HSE06 predicts that Ga$_6$In$_6$AsP$_2$Sb$_9$ (space group P1) (remark: doubtful: it includes the strain energy of another functional's geometry) has an enthalpy of mixing ΔH$_{mix}$ from the Cm end members In$_2$Ga$_2$AsSb$_3$ and In$_2$Ga$_2$PSb$_3$ of -0.307 meV atom⁻¹.